Simulation summary

Task: estimate the r²SCAN result for a Zn atom (bonded to 4 O; to 3 O without the defect; 4.00 Å from the defect) at an O vacancy (charge +2; the missing O was bonded to 2 In and 2 Zn; nearest metals In at 2.4 Å, Zn at 2.5 Å, Zn at 2.7 Å, In at 2.8 Å and Zn at 2.9 Å) in amorphous In-Zn-O with In:Zn = 1:2 (remark: such values missed their lab check; a learned potential made the glass; includes a lasting rearrangement of the glass; the sign means little, as η is near 1).
Answer: ⁶⁷Zn quadrupole coupling C_Q (eQV_zz/h) 25.4 MHz and electric field gradient asymmetry parameter 0.94

Q: What does optB88-vdW//rev-vdW-DF2 give for cyclo[CCHCHCHCH](ads) → CHCHCHCCH(ads) on the Al-terminated (100) surface of NiAl (remark: not checked against measurements)?
A: The ΔE of reaction with adsorbates at infinite separation is -0.33 eV.

Task: estimate the r²SCAN result for V_O near the Al2O3/InAs(001) interface (In-terminated InAs) (1.1 Å into the amorphous Al2O3 from interface 2, the lower cation-terminated (001) face of InAs against Al2O3, at a site bonded to 2 Al + 1 In, Fermi level at the VBM of InAs, against O2 molecules) (remark: one site in one model; not converged with the cell's size; a lower structure may be missing; not checked against measurements).
Answer: formation energy (q = +2) 3.58 eV

Task: estimate the HSE06 on r2SCAN geometries result for an O atom (bonded to 2 In and 2 Ga; 2.69 Å from the defect) at interstitial H (charge -1; as H on metal; nearest metals Ga at 1.5 Å, Ga at 2.5 Å, Ga at 2.7 Å, In at 2.9 Å and In at 3.2 Å) in amorphous mixed oxide of indium, gallium and zinc in the atomic proportions 2:3:1 (remark: such values missed their lab check; a learned potential made the glass; usually not the lowest form at this charge).
Answer: C_Q(¹⁷O) 3.84 MHz

Q: What does HSE06 on r2SCAN+rVV10 geometries give for tetragonal (P42/nmc) ZrO2:Gd with Gd at a cation-site fraction of 12.5% and compensating V_O at an O-site fraction of 3.12% (clamped to the polar phase's (001) plane at 0% biaxial strain, in its own lowest orientation, one quasi-random Zr28Gd4O62 cell) (remark: not checked against measurements; the tetragonal cell is distorted, and is tetragonal only on average; 4f levels left out)?
A: The calculated energy band gap (counting any defect levels) is 5.5 eV.

Q: What does G0W0@ωB97X-D3(BJ)//ωB97X-D3(BJ) give for gaseous Cr(CO)4(PH3) (name: tetracarbonyl(phosphine)chromium) (remark: not checked against measurements)?
A: The electron binding energy of occupied level 7, numbered downward from the highest with degenerate levels taken together is 14.5 eV, the electron binding energy of occupied level 8, numbered downward from the highest with degenerate levels taken together is 14.8 eV, the electron binding energy of occupied level 9, numbered downward from the highest with degenerate levels taken together is 15.4 eV, the electron binding energy of occupied level 10, numbered downward from the highest with degenerate levels taken together is 15.7 eV, the electron binding energy of occupied level 11, numbered downward from the highest with degenerate levels taken together is 16.0 eV and the electron binding energy of occupied level 12, numbered downward from the highest with degenerate levels taken together is 18.1 eV.

Task: estimate the TASK result for an interstitial O atom near the interface of a HfO2 layer on Si(001) (0.6 Å into the Si from interface 2, the lower (001) face of Si against HfO2, bonded to 2 Si at charge 0, bonded to 1 Hf + 1 Si at charge -2) (remark: one site in one model; one charge is only metastable; includes a wider rearrangement of the stack; its rebonding leaves an atom further out short of a bond; the defect moves or rebonds away from this site; its depth differs with its charge; the same calculation in HSE06 missed its lab check).
Answer: Fermi energy relative to the Si VBM at which charge states 0 and -1 are equally stable 1.77 eV

Q: What does PBEsol on HSE06 geometries give for a Sb_La center in A-lanthanum oxide (charge +1, spin 1/2, about C3v symmetry, nucleus: La with 7 O at 2.38 to 2.78 Å, 5.3 Å from the atom with the most spin, mean of 3 alike) (remark: this charge is never the stable one; the isotropic part lacks core polarization)?
A: The A_iso(¹³⁹La) is 10.8 MHz and the anisotropic ¹³⁹La hyperfine coupling constant b (A∥ = a + 2b) is 0.35 MHz.

Task: estimate the r2SCAN on r2SCAN+rVV10 geometries result for an O atom (bonded to 3 Ta of the surface; one of 2 alike) of reacted MoO2Cl2 (split into ClMo (on Ta), 2 × O (on Ta) and Cl (on Ta)) on bare θ-TaN(0001), ending in Ta (coverage 1.12 per nm²) (remark: the surface is metastable, as it has a lower form; other products may be lower).
Answer: ground-state Bader charge of O -1.20 e, QTAIM charge of O in the presence of the core hole, including the hole's charge -0.78 e and number of electrons gained by the adsorbate on core-hole formation from Bader analysis, which overestimates the charge transfer 0.65

Q: What does PBEsol ΔSCF on r2SCAN+rVV10 geometries give for a surface O atom (bonded to H and Si, and to Ga of the adsorbate; donating an H bond to O; 0.1 Å below the adsorbate-free surface's top heavy atom) beside the adsorbed product of the step O-GaEt2* → O-GaHEt* + CH2=CH2 (earlier: GaEt3 binds at O-H and loses Et as C2H6) on α-cristobalite SiO2(101) surface with 4.9 single silanol groups per nm² (coverage 0.61 per nm²) (remark: its lab check passed, but had no case like this; the product may have lower forms)?
A: The O 1s core-level binding energy (CLBE, from the surface's pre-adsorption vacuum level, aligned to one measured peak) is 539.24 eV and the O 1s relative binding energy (substrate line set to zero) is 1.30 eV.

Task: estimate the HSE result for Sc on Si's site next to Sc on Si's site in 4H-SiC (space group P63mc) (4H polytype, charge -1, spin 1/2, on the quasi-cubic site of Si and the quasi-cubic site of Si, about C1 symmetry, nucleus: Sc with 4 C at 2.09 to 2.14 Å, part of the defect, 2.09 Å from the atom with the most spin).
Answer: site spin magnetisation (Voronoi-cell integration) 0.082 electrons, integrated s spin density inside the atomic PAW sphere 0.003 electrons, spin-up minus spin-down p occupation in the atom's PAW sphere 0.026 electrons and d-orbital spin population in the atom's PAW sphere 0.086 electrons

Task: estimate the LAK on r2SCAN geometries result for a Zn atom (bonded to 4 O; 3.29 Å from the defect) at an O vacancy with one H 2.3 Å away (charge -1; as H on metal; the missing O was bonded to 1 In and 2 Ga; the metals nearest to the vacant site are Ga at 1.7 Å, In at 1.7 Å, Ga at 2.2 Å, Zn at 3.2 Å and In at 3.2 Å) in amorphous mixed oxide of indium, gallium and zinc in the atomic proportions 2:1:1 (remark: such values missed their lab check; a learned potential made the glass; it may ionize in a larger cell; metals trap two of the electrons, and in HSE06 such forms are almost never as stable as charge +1).
Answer: ⁶⁷Zn quadrupole coupling C_Q (eQV_zz/h) -23.0 MHz